crystal, theory, remark, "surface reaction energy ΔE, each adsorbate in its own cell [eV]"
CHCCHC* dissociation into CCHC* and CH* on Ni(111), rev-vdW-DF2, not checked against measurements, 0.42
NH(ads) + O(ads) → OH(ads) + N(ads) on Si-terminated NbSi2(10-12), optB88-vdW//rev-vdW-DF2, not checked against measurements; the surface itself rearranges, 0.92